Relaxed structures from a DFT study of interstitial Cl in Al2SbAs (P-4m2)

They can include metastable forms and reference structures, such as a clean host or a free molecule. Learned potentials proposed many of the starting structures, and made any amorphous part.

A periodic cell (Al24As12ClSb12, charge -1), relaxed in DD-RSH-CAM:
49
Lattice="-4.1789 -8.3578 -5.9181 4.1789 -8.3578 5.9181 -8.3578 4.1789 5.9181" pbc="T T T"
Cl -4.168 -8.367 -2.962
As -6.36 -6.197 -2.963
Al -2.056 -12.568 -1.599
Al -6.212 -8.377 -1.615
Al -2.145 -8.346 -1.598
Al -6.309 -4.173 -1.573
Al -2.072 -4.129 -1.588
Sb 0.008 -12.559 0.012
Sb -4.171 -12.503 -0.014
Sb -0.028 -8.347 0.006
Sb -8.391 -4.173 0.029
Sb -4.189 -4.215 -0.012
Sb -4.184 -8.35 0.167
Al -0.002 -14.672 1.598
Al -0.021 -10.454 1.568
Al -8.315 -6.301 1.586
Al -0.007 -6.243 1.565
Al -8.35 -2.058 1.599
Al -4.206 -2.133 1.576
Al 0.014 -2.034 1.594
Al -4.163 -10.46 1.654
Al -4.16 -6.243 1.67
As 2.059 -10.444 2.929
As -2.161 -2.188 2.942
As -2.068 -10.456 2.99
As -6.269 -10.447 2.959
As -10.352 -6.348 2.962
As -2.052 -6.27 2.983
As -6.256 -6.249 2.99
As -6.27 -2.092 2.959
As -10.384 -1.984 2.97
Al 2.063 -8.352 4.241
Al -6.256 -12.553 4.263
Al -6.268 -8.356 4.326
Al -2.056 -8.36 4.324
Al -6.291 -4.164 4.345
Al -2.104 -4.199 4.335
Al -6.265 -0.004 4.319
Sb -4.159 -8.353 5.897
Sb 0.03 -8.369 5.922
Sb -4.191 -4.183 5.932
Sb -8.346 0.034 5.918
Sb -4.154 -0.008 5.888
Al -4.203 -6.276 7.506
Al -0.03 -6.243 7.476
Al -4.18 -2.079 7.501
As -2.101 -6.291 8.844
As -6.284 -2.082 8.845
Sb -4.189 -4.173 11.671

A periodic cell (Al24As12ClSb12, charge -1), relaxed in HSE06:
49
Lattice="-4.1789 -8.3578 -5.9181 4.1789 -8.3578 5.9181 -8.3578 4.1789 5.9181" pbc="T T T"
As -2.157 -6.366 -2.971
As -6.266 -6.274 -2.955
Al -2.059 -12.54 -1.586
Al -2.101 -8.38 -1.581
Al -6.291 -8.344 -1.566
Al -6.259 -4.186 -1.594
Al -2.038 -4.196 -1.605
Sb -4.164 -12.523 -0.018
Sb -4.191 -8.354 0.017
Sb -4.152 -4.185 -0.021
Sb -8.343 -4.149 -0.001
Sb -0.015 -0.036 -0.006
Sb -0.008 -4.176 0.172
Al -0.023 -14.665 1.578
Al -4.206 -10.447 1.59
Al -0.036 -10.421 1.561
Al -4.184 -6.257 1.587
Al -8.366 -6.244 1.566
Al -4.139 -2.122 1.595
Al -8.342 -2.038 1.594
Al 0.012 -6.284 1.656
Al 0.017 -2.067 1.671
As -2.106 -10.471 2.933
As -6.299 -10.448 2.937
As -6.288 -6.261 2.933
As 1.994 -10.376 2.958
As -10.411 -6.275 2.988
As -2.095 -6.267 2.967
As -6.178 -2.165 2.971
As -2.077 -2.07 2.997
Cl -8.345 0.001 2.957
Al -6.292 -8.354 4.247
Al -6.253 -12.491 4.338
Al -2.075 -8.374 4.271
Al 2.044 -8.35 4.349
Al -6.238 -4.209 4.327
Al -2.094 -4.174 4.333
Al -6.324 0.015 4.331
Sb -4.187 -8.354 5.757
Sb -8.325 -8.366 5.923
Sb -4.169 -4.207 5.938
Sb -8.352 -4.147 5.907
Sb -4.206 0.01 5.931
Sb -0.033 -8.354 5.955
Al -4.179 -6.32 7.52
Al 0.014 -6.233 7.516
Al -4.194 -2.1 7.484
As -2.017 -6.164 8.891
As -6.244 -2.097 8.908

A periodic cell (Al24As12ClSb12, charge -1), relaxed in DD-RSH-CAM:
49
Lattice="-4.1789 -8.3578 -5.9181 4.1789 -8.3578 5.9181 -8.3578 4.1789 5.9181" pbc="T T T"
As -2.156 -6.366 -2.971
As -6.266 -6.274 -2.955
Al -2.058 -12.541 -1.588
Al -2.101 -8.381 -1.581
Al -6.292 -8.343 -1.566
Al -6.259 -4.186 -1.594
Al -2.035 -4.197 -1.609
Sb -4.164 -12.523 -0.019
Sb -4.191 -8.354 0.017
Sb -4.15 -4.184 -0.024
Sb -8.342 -4.146 0
Sb -0.015 -0.038 -0.006
Sb -0.008 -4.177 0.172
Al -0.023 -14.666 1.579
Al -4.206 -10.447 1.591
Al -0.037 -10.421 1.561
Al -4.184 -6.256 1.587
Al -8.367 -6.244 1.566
Al -4.138 -2.123 1.595
Al -8.341 -2.035 1.598
Al 0.012 -6.284 1.657
Al 0.017 -2.066 1.673
As -2.106 -10.471 2.933
As -6.3 -10.448 2.937
As -6.288 -6.26 2.932
As 1.994 -10.377 2.958
As -10.411 -6.275 2.988
As -2.095 -6.267 2.967
As -6.178 -2.165 2.972
As -2.077 -2.07 2.997
Cl -8.344 0.001 2.957
Al -6.292 -8.353 4.245
Al -6.252 -12.489 4.338
Al -2.074 -8.375 4.269
Al 2.044 -8.35 4.349
Al -6.237 -4.21 4.326
Al -2.094 -4.175 4.332
Al -6.327 0.015 4.328
Sb -4.187 -8.354 5.758
Sb -8.324 -8.366 5.923
Sb -4.169 -4.21 5.939
Sb -8.352 -4.146 5.907
Sb -4.209 0.01 5.929
Sb -0.034 -8.354 5.956
Al -4.178 -6.323 7.524
Al 0.014 -6.233 7.518
Al -4.195 -2.101 7.484
As -2.018 -6.163 8.892
As -6.244 -2.097 8.908
